Simulation summary

compound  space group  case  theory  remark  ΔE_sub [eV]
CrPt2Al4  C2/m  Si dopant on an Al site (11-fold site), substitution level 1/24  DFT-HSE06  -  1.07
ordered In0.125Ga0.875Te0.375Se0.625  P3m1  Al dopant on a Ga site (site 3 of 7), substitution level 1/21  HSE06+D3(BJ)  -  -0.02
Fe5Si3  P63/mcm  Cu dopant on a Si site, substitution level 1/12  DFT-r2SCAN  -  1.26
Cr3Fe3GeAs2  P31m  Au dopant on a Fe site, substitution level 1/9  DFT-HSE06  doubtful: it relaxed to a cell whose proportions differ from the given one's by over 8%  -0.30
BaZnGa  P63/mmc  Cs dopant on a Ba site, substitution level 1/8  DFT (LDA)  doubtful: it includes the strain energy of another functional's geometry  1.56
ordered LaFeGe0.5Si0.5  P4mm  Ga dopant on a Si site, substitution level 1/4  DFT-r2SCAN  -  0.99
hexagonal YGaO3  P63cm  Hf dopant on an Y site (site 1 of 2), substitution level 1/6  DFT-r2SCAN  -  1.46
ordered Cd0.25Hg0.75Te  P-4m2  Au dopant on a Hg site (site 2 of 2), substitution level 1/12  DFT-r2SCAN  -  0.66
Y6Bi2Sb3Te  P-1  In dopant on a Sb site (site 1 of 2), substitution level 1/9  DFT-PBEsol  -  2.08
HfCo4Ag  F-43m  Rh dopant on a Co site, substitution level 1/16  DFT-r2SCAN  -  -0.46
BaIn2Sb  P4mm  Ge substituting for In, 1 in 16  vdW-DF  doubtful: it includes the strain energy of another functional's geometry  0.66
magnesium metagermanate ilmenite  -  Ti dopant on a Ge site, substitution level 1/8  rSCAN  doubtful: it includes the strain energy of another functional's geometry  -4.14
Ga2AlN2P  P63mc  Si substituting for P, 1 in 6  r²SCAN+SOC  doubtful: it includes the strain energy of another functional's geometry  1.57
Chevrel-phase Mo3Te4  -  S dopant on a Te site (3-fold site), substitution level 1/16  DFT (LDA)  doubtful: it includes the strain energy of another functional's geometry  -1.03
Na2AcSbTe4  P2/m  P substituting for Te (next to 2 Ac, 3 Na and 1 Sb), 1 in 16  r²SCAN+D3(BJ)-ATM  -  1.87
LiCuIn2Se4  I-42m  Sn dopant on an In site, substitution level 1/8  DFT-r2SCAN  -  1.36
Ir7Al  Fm-3m  Zn dopant on an Al site, substitution level 1/4  PBEsol+SOC  -  1.47
nickel orthovanadate (Ni3V2O8)  Cmce  N dopant on an O site (site 2 of 3), substitution level 1/16  vdW-DF-C09  doubtful: it includes the strain energy of another functional's geometry  3.32
Fe3Al2Si3  P-1  Ga dopant on an Al site (15-fold site), substitution level 1/8  PET-OMat-S (machine-learned potential)  -  0.50
BaMgGa  P4/nmm  In dopant on a Mg site, substitution level 1/8  DFT-PBEsol  -  -0.63
bis(hydrazine)manganese(II) chloride (MnN4H8Cl2)  C2/m  C dopant on a N site, substitution level 1/12  DFT-PBEsol  -  0.62
orthorhombic perovskite strontium hafnate  Pnma  Ba dopant on a Sr site, substitution level 1/8  DFT-r2SCAN  -  0.23
inverse Heusler Fe2CoGe  -  Be dopant on a Co site, substitution level 1/8  SevenNet-l3i5 (machine-learned potential)  -  0.31
HgZn5Se3Te3  Cm  I dopant on a Te site (site 2 of 3), substitution level 1/9  DFT-r2SCAN  doubtful  0.91
Mg2YBiO6  R3  Sn substituting for Bi, 1 in 4  DFT-r2SCAN  -  -0.62
Zr2PtSi2  P4/mbm  Cu dopant on a Pt site, substitution level 1/6  DFT-HSE06  -  2.23
orthorhombic SiS2  Ibam  Li substituting for Si, 1 in 12  r²SCAN+D3(BJ)  -  2.11
Hf5AgSn3  P63/mcm  Ti dopant on a Hf site (7-fold site), substitution level 1/20  DFT-PBEsol  -  0.10
K2CdAsH  P21/m  In dopant on a Cd site, substitution level 1/8  r²SCAN+D3(BJ)  -  0.86
divanadium phosphide (V2P)  Pnma  Mo dopant on a vanadium site (13-fold site), substitution level 1/16  rMS-RPBEl  doubtful: it includes the strain energy of another functional's geometry  0.68
Y2Pd6Sb3  P31m  Sn dopant on a Sb site, substitution level 1/9  DFT-r2SCAN  -  0.17
CuSbSnS4  Imma  Ti substituting for Sn, 1 in 4  DFT (LDA)  -  -3.24